PBEsol on r2SCAN+rVV10 geometries predicts that a periodic (001) heterostructure of alternating SrTiO<sub>3</sub> and SrHfO<sub>3</sub> perovskite layers (1 and 3 cation planes in turn, stress-free, space group Pc, pseudocubic axes a ≤ b) (remark: not checked against measurements) has an average BEC of Sr along a of 2.52 e, a mean Born effective charge Z*<sub>bb</sub> of Sr of 2.52 e, a mean cc component of the Born effective charge tensor of Sr of 2.54 e, an average BEC of Ti along a of 5.54 e, a mean Born effective charge Z*<sub>bb</sub> of Ti of 5.54 e and a mean cc component of the Born effective charge tensor of Ti of 5.47 e.

PBEsol on r2SCAN+rVV10 geometries predicts that SrZrO<sub>3</sub> (perovskite, 8 f.u. cell, 1 C in place of Zr) (stress-free, space group P1, pseudocubic axes a ≤ b ≤ c) (remark: not checked against measurements) has an average BEC of Sr along a of 2.49 e, a mean Born effective charge Z*<sub>bb</sub> of Sr of 2.50 e, a mean cc component of the Born effective charge tensor of Sr of 2.54 e, an average BEC of Zr along a of 5.48 e, a mean Born effective charge Z*<sub>bb</sub> of Zr of 5.50 e and a mean cc component of the Born effective charge tensor of Zr of 5.48 e.